Simulation summary

formula & symmetry & functional & computed band gap [eV] \\
\hline
TiIn & P4/mmm & DFT (PBEsol) & 0.00 \\
trigonal In₅AlAs₆ & No. 156 & mTASK & 0.95 \\